DFT results

GFN1-xTB (tight binding) gives GaAl₅P₆ (P31m) a lowest optical phonon at the zone centre (negative if imaginary) of 87.67 cm⁻¹.
rev-vdW-DF2 predicts that SiTeH₂ (P4/mmm) has a lowest optical phonon at the zone centre (negative if imaginary) of 39.39 cm⁻¹.
GFN1-xTB (tight binding) predicts that AlGa₃As₄ (Amm2) (+2.25% shear strain between [100] and [010]) has a lowest optical phonon at the zone centre (negative if imaginary) of 42.49 cm⁻¹.
MACE-MPA-0 (machine-learned potential) predicts that TaBiCa₂O₆ (I4/m) has a lowest optical phonon at the zone centre (negative if imaginary) of -190.7 cm⁻¹.
GGA-PBEsol predicts that TaTiS₄ (Cmmm) has a lowest optical phonon at the zone centre (negative if imaginary) of 48.76 cm⁻¹.
GGA-PBEsol predicts that Ga2AlSbAs2 (P3m1) has a lowest optical phonon at the zone centre (negative if imaginary) of 46.26 cm⁻¹.
SevenNet-l3i5 (machine-learned potential) gives TlNi₃Te₃ (P6₃/m) a lowest optical phonon at the zone centre (negative if imaginary) of 14.31 cm⁻¹.
PET-OMat-S+D3(BJ) (machine-learned potential) predicts that SiO2 (I-42d) has a lowest optical phonon at the zone centre (negative if imaginary) of 157.9 cm⁻¹.
PET-OMat-S (machine-learned potential) predicts that NbHfC₂ (P4/mmm) (+4.5% biaxial strain in the (001) plane) has a lowest optical phonon at the zone centre (negative if imaginary) of 162.3 cm⁻¹.
PET-MAD-S 1.6 (machine-learned potential) gives AlAuSe₂ (P3m1) a lowest optical phonon at the zone centre (negative if imaginary) of 34.94 cm⁻¹.
rigid-ion Morse (force field) gives Ti₃ZrO₈ (Cmmm) (+4.5% shear strain between [100] and [010]) a lowest optical phonon at the zone centre (negative if imaginary) of 203.0 cm⁻¹.
DFT-LDA gives rock-salt ScAs (Fm-3m) (+2% biaxial strain in the (001) plane, other dimensions held) a lowest optical phonon at the zone centre (negative if imaginary) of 229.1 cm⁻¹.